Calculated properties

According to one-shot HSE06 on r2SCAN+rVV10 orbitals and geometries, a slab model of the orthorhombic Pca21 Hf₀.₅Zr₀.₅O₂ (001) surface (free-standing, 6 cation layers) (polar axis c, Hf and Zr in alternate planes, with 1 × (O added as a peroxide) on each face per 26 Å² cell, faces named by its polarization as cut) (remark: not checked against measurements; the film left that phase as it relaxed, and what it became depends on the search; the k-mesh can miss a band edge) has an ionization potential E_vac − E_VBM at the positively polarized surface of 7.92 eV, an ionisation potential at the negatively polarised face of 7.92 eV, an electron affinity of the positive polar surface of 2.67 eV, an electron affinity of the negative polar surface of 2.67 eV and a computed VBM–CBM gap (counting any surface states) of 5.2 eV.